Calculated properties

| Crystal | Space group | System | Theory | Remark | Result |
|---|---|---|---|---|---|
| SiC | P63mc | As on Si's site at the Si core of the basal 30° Shockley partial, 4H polytype, Burgers vector 1/3⟨1-100⟩, line along ⟨11-20⟩, glide plane (0001), core structure: glide set, with its core atoms paired along the line, one defect per 12.3 Å of line | r²SCAN | this method missed its lab check in Si | defect–dislocation interaction energy at defect charge q = +1, with attraction counted as positive 0.81 eV |
| Si | Fd-3m | interstitial Cr at the full screw dislocation core, Burgers vector 1/2⟨110⟩, line along ⟨110⟩, core structure: glide set, reconstructed with a double period, one defect per 15.4 Å of line | HSE06 on r2SCAN geometries | the same calculation in r2SCAN missed its lab check; the clean core has a lower form, which was corrected for | defect–dislocation interaction energy at defect charge q = +1, with attraction counted as positive 0.78 eV |
| GaAs | F-43m | N on As's site at the As core of the Lomer edge dislocation, Burgers vector 1/2⟨110⟩, line along ⟨110⟩, glide plane (001), core structure: 5/7 ring, one defect per 16.0 Å of line | r²SCAN | this method missed its lab check in Si; the clean dislocation would itself be charged; the crystal between the cell's cores is strongly sheared | defect–dislocation interaction energy at defect charge q = 0, with attraction counted as positive 1.75 eV |